DFT results

An In atom (in C2H6In; bonded to 2 C, and to 2 Al of the surface) of reacted InMe3 (split into C2H6In (on Al) and CH3 (on Al)) on bare Al(111) surface (surface coverage 0.91 nm⁻²) was studied in r2SCAN+rVV10 (remark: other products may be lower), where its bond length In-C equals 2.19 Å, its shortest bond length In-Al (to the surface) equals 2.87 Å, its longest bond length In-Al (to the surface) equals 2.98 Å and its height above the adsorbate-free surface's top heavy atom equals 2.5 Å.